Calculated properties

r2SCAN meta-GGA predicts that the Σ77 (645)[11-2] symmetric tilt grain boundary in CsCl-type RuAl (remark: not checked against measurements) has a GBE of 1.536 J m-2 and an excess volume per unit interface area of 0.31 Å.
rev-vdW-DF2 gives the reaction RuCp2* → Ru(Cp)* + (Cp)* on Ru(0001) precovered with 10.1 H per nm² (1.59 nm² cell) (remark: this method missed its lab check on clean surfaces' barriers; the search may have missed a lower arrangement of the layer; DFT didn't follow the whole path; the clean surface's value is doubtful) a transition-state energy relative to that on the clean surface, both referenced to the gas phase of 0.41 eV.
harmonic transition-state theory on rev-vdW-DF2 predicts that the reaction SiHOH* → OH* + SiH* on Mo/Si-terminated tetragonal MoSi2(110) (remark: this method missed its lab check on barriers) has a log10 of the rate constant of the forward reaction in s⁻¹ at 200 °C of 2.2, a log10 of the rate constant of the forward reaction in s⁻¹ at 300 °C of 4.0, a log10 of the rate constant of the forward reaction in s⁻¹ at 400 °C of 5.3 and a log10 k_b (s⁻¹ per site, unit coverages) at 300 °C of 5.8.
LDA + Landauer transport predicts that the Cl-decorated interface (7.8 Cl/nm²) between two B20 CoSi(001) crystals (bottom-to-top order, close-packed directions parallel) (remark: the same calculation in r2SCAN missed its lab check on sharp joins of pure metals; an idealized interface; sensitive to the cell, as the crystal has few channels; its magnetic state is unsure) has an AR of 61.3 fΩ m², a mean electron reflectance of 82.7 % and an area-normalised Landauer conductance, G/A of 0.01348 ×10¹⁵ S/m².
PBE0-D3(BJ)//ωB97X-D3(BJ) predicts that the gas-phase dissociative electron attachment e⁻ + Si(O)Me → SiO + CH3⁻ (remark: not checked against measurements) has a thermochemical threshold at 0 K of 1.21 eV.
ωB97M-V//r2SCAN+rVV10 gives the etch step (*F)(*O)TiF3 → the surface without it + TiF4(g) (TiF4 leaving; once the site has reacted with 4 HF) on adsorbate-free anatase TiO2(101) (1.16 nm² supercell) (remark: not checked against measurements; the products lie above the transition state; the saddle covers only part of the step) a barrier height above an intermediate of 0.38 eV and an effective activation energy E_a,eff (largest uphill climb from any state to a later one, desorption included) of 1.79 eV.
GGA-PBEsol gives polar orthorhombic (Pca21) HfO2 ((101) film, equibiaxial strain +2%, single domain, long axis labelled 1, polarization axis labelled 3 with its sense taken from the fluorite parent) (remark: not checked against measurements) an effective piezoelectric coefficient d33,f of a clamped film along the film normal of -2.49 pm/V.
B3LYP-D4/C-PCM predicts that the first transition state (TS1) along the pathway by which H3PO4 breaks the Ti–O bond of Ti(OH)3-OTi(OH)3 (a cluster representing TiO2) in water (3 further explicit waters, etchant at 1 mol/L, a path on which the metal first binds the new group; at this point: Ti-O forms) has an interatomic distance r(Ti-O) for the bond to the departing group of 1.798 Å, an imaginary frequency magnitude of 86 cm^-1, a length of the partially formed Ti-O bond of 2.870 Å and a ∠(forming bond, bond to LG) of 78 °.